CsGaCl4 (Pnma) was studied in HSE, where its theoretical band gap Eg equals 6.15 eV.
Within r2SCAN+rVV10 shifted to the HSE06 gap, Li2PbGeBr6 (R3) is found to have a direct absorption onset at α = 1 μm⁻¹ of 3.79 eV, a theoretical excess of the optical onset over the energy gap of 0.12 eV, a direct absorption onset at α = 10 μm⁻¹ of 3.92 eV, a direct optical absorption coefficient α at λ = 589 nm of 0.00 per μm and an ideal solar conversion efficiency of a 0.5 micron thick PV cell without phonon-assisted absorption of 0.3 %.
Within r²SCAN, GdCoSi3 (I4mm) is found to have a bulk elastic modulus of 130 GPa.
Ba2Pd5As3 (Ibam) was studied in r²SCAN, where its electric field gradient (EFG) Vzz at barium nuclei equals -3.90 ×10²¹ V/m², its asymmetry parameter η of the Ba EFG tensor equals 0.24, its Ba quadrupolar coupling constant CQ (absolute value) equals 22.3 MHz and its frequency of the uppermost Ba NQR line equals 11.2 MHz.
InS (P63/mmc) was studied in r2SCAN+rVV10 shifted to the HSE06 gap, where its theoretical excess of the optical onset over the energy gap equals 0.09 eV, its direct absorption onset at α = 10 μm⁻¹ equals 3.32 eV, its direct optical absorption coefficient α at λ = 589 nm equals 2.1 per μm and its ideal solar conversion efficiency of a 0.5 micron thick PV cell without phonon-assisted absorption equals 25.1 %.
Within r2SCAN+rVV10, C13H9NO2 (P21) is found to have a mean C Bader volume of 10.2 Å³, a mean H Bader volume of 6.6 Å³, a mean O Bader volume of 16.0 Å³ and a mean N Bader volume of 10.7 Å³.
LuPdIn (P-62m) was studied in r²SCAN, where its occupation n_5s per In atom equals 1.1, its mean energy of the filled indium 5s states measured from the Fermi level equals -5.95 eV, its occupation n_5p per In atom equals 2.3 and its mean energy of the filled indium 5p states measured from the Fermi level equals -2.55 eV.
Within r²SCAN, PdPtCuGe (F-43m) is found to have a σ_abs/V for a small spherical nanoparticle in water at λ = 400–700 nm of 26 μm²/μm³ and a σ_abs/V for a small spherical nanoparticle in water at λ = 700–1350 nm of 5.5 μm²/μm³.
Within GW (G0W0@r2SCAN), SnV4O12 (C2) is found to have a theoretical band gap Eg of 4.88 eV.
Within r2SCAN+rVV10, Ba3SnP4 (Pnma) is found to have a C44 of 22.3 GPa, a C55 of 17.9 GPa and a C66 of 27.8 GPa.
WCrCo2 (P4/mmm) was studied in r²SCAN, where its σ_abs/V for a small spherical nanoparticle in water at λ = 400–700 nm equals 8.0 μm²/μm³ and its σ_abs/V for a small spherical nanoparticle in water at λ = 700–1350 nm equals 2.8 μm²/μm³.
AgAuO2 (C2/m) was studied in r2SCAN+rVV10, where its mean Ag Bader volume equals 17.9 Å³, its mean Au Bader volume equals 17.2 Å³ and its mean O Bader volume equals 11.0 Å³.